GGA-PBEsol gives ordered AlP0.25Sb0.75 [R3m] a formation energy from the elements of -0.17 eV atom⁻¹. r²SCAN predicts that BiMnO3 [Pm-3m] has a formation energy from the elements of -1.53 eV atom⁻¹. MS0 predicts that CdHg2Zn2Se5 [R3m] (remark: doubtful: it includes the strain energy of another functional's geometry) has a formation energy from the elements of -0.46 eV atom⁻¹. r²SCAN gives SnCd2HgS4 [Cmmm] a formation energy from the elements of -0.47 eV atom⁻¹. r²SCAN predicts that W2Nb2CN2 [P1] has a formation energy from the elements of -0.53 eV atom⁻¹. revTPSS gives NbAlMg2O6 [Fm-3m] a formation energy from the elements of -2.35 eV atom⁻¹. GGA-PBEsol gives GaMnInCl6 [P312] a formation energy from the elements of -1.03 eV atom⁻¹. HSE06 predicts that BiLi3Te4 [I4/mmm] (remark: doubtful: it includes the strain energy of another functional's geometry) has a formation energy from the elements of -0.49 eV atom⁻¹. LDA gives GaPt2YCa [Imm2] (remark: doubtful: it includes the strain energy of another functional's geometry) a formation energy from the elements of -1.03 eV atom⁻¹. r²SCAN+D3(BJ) gives Te2O2SeS [Pm] a formation energy from the elements of -0.53 eV atom⁻¹. PBEsol+D3(BJ) predicts that Hg3Cd3S2Te4 [P3m1] (remark: doubtful: it includes the strain energy of another functional's geometry) has a formation energy from the elements of -0.21 eV atom⁻¹. PET-MAD-S 1.6 (machine-learned potential) predicts that In2ZnTi3 [P4/mmm] has a formation energy from the elements of -0.22 eV atom⁻¹. LAK gives InAlPt [P4/nmm] (remark: doubtful: it includes the strain energy of another functional's geometry) a formation energy from the elements of -0.76 eV atom⁻¹. r²SCAN+rVV10 predicts that CuInI4 [C2/m] (remark: doubtful: it includes the strain energy of another functional's geometry) has a formation energy from the elements of -0.67 eV atom⁻¹. r²SCAN predicts that SnHfZrTe6 [P3m1] (remark: doubtful: it includes the strain energy of another functional's geometry) has a formation energy from the elements of -0.73 eV atom⁻¹. rev-vdW-DF2 predicts that Al4CoCu2 [P4/mmm] has a formation energy from the elements of -0.30 eV atom⁻¹.